Simulation summary

With HSE06+SOC, we obtain for monoclinic TaS3 (tantalum trisulfide) (#11) a undoped Seebeck coefficient with scattering by density of states (300 K) of -744 μV/K, a undoped Seebeck coefficient with scattering by density of states (600 K) of -394 μV/K and a undoped Seebeck coefficient with scattering by density of states (900 K) of -276 μV/K.
With r2SCAN+SOC, we obtain for hexagonal lithium phosphide (#194) (remark: The undoped crystal's own electrons and holes change the coefficient by 10 μV/K or more up to 10¹⁸ per cm³ at 900 K, and the second set's often at heavier doping and lower temperature too. Those values hang on the gap, and on giving electrons and holes the same relaxation time. r2SCAN usually makes a gap too narrow. HSE06 gives these bands a gap of 1.28 eV) a undoped Seebeck coefficient with scattering by density of states (600 K) of -889 μV/K and a undoped Seebeck coefficient with scattering by density of states (900 K) of -611 μV/K.
With r2SCAN+SOC, we obtain for cubic Au3NbTe4 (#215) (remark: The undoped crystal's own electrons and holes change the coefficient by 10 μV/K or more up to 10¹⁸ per cm³ at 900 K, and the second set's often at heavier doping and lower temperature too. Those values hang on the gap, and on giving electrons and holes the same relaxation time. r2SCAN usually makes a gap too narrow. HSE06 gives these bands a gap of 1.46 eV) a undoped Seebeck coefficient with scattering by density of states (600 K) of 898 μV/K and a undoped Seebeck coefficient with scattering by density of states (900 K) of 593 μV/K.
Calculations on berndtite (tin disulfide) (#164) with r2SCAN+SOC yield a undoped Seebeck coefficient with scattering by density of states (900 K) of -894 μV/K.
Calculations on skutterudite cobalt triphosphide with HSE06+SOC yield a undoped Seebeck coefficient with scattering by density of states (300 K) of 316 μV/K, a undoped Seebeck coefficient with scattering by density of states (600 K) of 190 μV/K and a undoped Seebeck coefficient with scattering by density of states (900 K) of 144 μV/K.
With HSE06+SOC, we obtain for BiInSeS2 (P21/m) a undoped Seebeck coefficient with scattering by density of states (900 K) of -701 μV/K.
Calculations on monoclinic Ag2CdSiTeSe3 (#8) with HSE06+SOC yield a undoped Seebeck coefficient with scattering by density of states (900 K) of -639 μV/K.
Calculations on tetragonal Ag2ZnGeTe4 (#82) with HSE06+SOC yield a undoped Seebeck coefficient with scattering by density of states (600 K) of -324 μV/K and a undoped Seebeck coefficient with scattering by density of states (900 K) of -151 μV/K.
Calculations on 3R-zirconium dichloride with r2SCAN+SOC (remark: The undoped crystal's own electrons and holes change the coefficient by 10 μV/K or more up to 10¹⁸ per cm³ at 900 K, and the second set's often at heavier doping and lower temperature too. Those values hang on the gap, and on giving electrons and holes the same relaxation time. r2SCAN usually makes a gap too narrow. HSE06 gives these bands a gap of 1.36 eV) yield a undoped Seebeck coefficient with scattering by density of states (600 K) of 400 μV/K and a undoped Seebeck coefficient with scattering by density of states (900 K) of 327 μV/K.
Calculations on RhAsS4 (C2/m) with r2SCAN+SOC (remark: The undoped crystal's own electrons and holes change the coefficient by 10 μV/K or more up to 10¹⁹ per cm³ at 900 K, and the second set's often at heavier doping and lower temperature too. Those values hang on the gap, and on giving electrons and holes the same relaxation time. r2SCAN usually makes a gap too narrow. HSE06 gives these bands a gap of 1.41 eV) yield a undoped Seebeck coefficient with scattering by density of states (600 K) of -733 μV/K and a undoped Seebeck coefficient with scattering by density of states (900 K) of -456 μV/K.
With r2SCAN+SOC, we obtain for monoclinic AgSnAsTe3 (#11) (remark: The undoped crystal's own electrons and holes change the coefficient by 10 μV/K or more up to 10¹⁹ per cm³ at 600 K and up to 10²⁰ at 900 K, and the second set's often at heavier doping and lower temperature too. Those values, of which some even have their sign reversed, hang on the gap, and on giving electrons and holes the same relaxation time. r2SCAN usually makes a gap too narrow. HSE06 gives these bands a gap of 0.54 eV) a undoped Seebeck coefficient with scattering by density of states (300 K) of -66 μV/K, a undoped Seebeck coefficient with scattering by density of states (600 K) of -149 μV/K and a undoped Seebeck coefficient with scattering by density of states (900 K) of -135 μV/K.
Calculations on tetragonal HgZnS2 (#115) with r2SCAN+SOC (remark: The undoped crystal's own electrons and holes change the coefficient by 10 μV/K or more up to 10¹⁸ per cm³ at 900 K, and the second set's often at heavier doping and lower temperature too. Those values hang on the gap, and on giving electrons and holes the same relaxation time. r2SCAN usually makes a gap too narrow. HSE06 gives these bands a gap of 1.54 eV) yield a undoped Seebeck coefficient with scattering by density of states (600 K) of -741 μV/K and a undoped Seebeck coefficient with scattering by density of states (900 K) of -486 μV/K.
Calculations on monoclinic In3AsSe3 (#8) with r2SCAN+SOC (remark: The undoped crystal's own electrons and holes change the coefficient by 10 μV/K or more up to 10¹⁸ per cm³ at 600 K and up to 10¹⁹ at 900 K, and the second set's often at heavier doping and lower temperature too. Those values, of which some even have their sign reversed, hang on the gap, and on giving electrons and holes the same relaxation time. r2SCAN usually makes a gap too narrow. HSE06 gives these bands a gap of 0.91 eV) yield a undoped Seebeck coefficient with scattering by density of states (300 K) of -733 μV/K, a undoped Seebeck coefficient with scattering by density of states (600 K) of -346 μV/K and a undoped Seebeck coefficient with scattering by density of states (900 K) of -225 μV/K.
With r2SCAN+SOC, we obtain for hexagonal HfS2 (hafnium disulfide) (#194) (remark: The undoped crystal's own electrons and holes change the coefficient by 10 μV/K or more up to 10¹⁸ per cm³ at 900 K, and the second set's often at heavier doping and lower temperature too. Those values hang on the gap, and on giving electrons and holes the same relaxation time. r2SCAN usually makes a gap too narrow. HSE06 gives these bands a gap of 1.82 eV) a undoped Seebeck coefficient with scattering by density of states (900 K) of -367 μV/K.
With HSE06+SOC, we obtain for tetragonal Zr2Ni2InBi (#122) a undoped Seebeck coefficient with scattering by density of states (300 K) of -679 μV/K, a undoped Seebeck coefficient with scattering by density of states (600 K) of -362 μV/K and a undoped Seebeck coefficient with scattering by density of states (900 K) of -271 μV/K.
Calculations on orthorhombic Ag2MgGeS4 (#31) with r2SCAN+SOC yield a undoped Seebeck coefficient with scattering by density of states (900 K) of -840 μV/K.